HSE gives Rb3As4OBr2Cl4F7 (#1) a net magnetization of 0.00 μB/atom.
r²SCAN gives HfB2O5 (#125) a net magnetization of 0.00 μB/atom.
r2SCAN+rVV10 gives beryllium sulphide (BeS) (#136) a net magnetization of 0.00 μB/atom.
r²SCAN predicts that Ti2ScLiO6 (#146) has a net magnetization of 0.00 μB/atom.